DFT results

We ran r2SCAN+rVV10 on the reaction O-Ti(C5Me5)(OMe)2* + H2O → O-Ti(C5Me5)(OH)(OMe)* + MeOH (co-reactant's ligand exchange; following O-H* + Ti(C5Me5)(OMe)3 → O-Ti(C5Me5)(OMe)2* + MeOH; the grafted Ti is bonded to one O of the surface) on α-cristobalite SiO2(101) surface with 4.9 single silanol groups/nm² (1.63 nm² cell) and found that its Ti-O distance at the transition state (a bond that the reaction forms) is 2.25 Å, its H-O distance at the transition state (a bond that the reaction forms, shorter of two) is 1.08 Å, its H-O distance at the transition state (a bond that the reaction forms, longer of two) is 1.37 Å, its O-H distance at the transition state (a bond that the reaction breaks, shorter of two) is 1.07 Å, its O-H distance at the transition state (a bond that the reaction breaks, longer of two) is 1.36 Å and its Ti-O distance at the transition state (a bond that the reaction breaks) is 2.08 Å.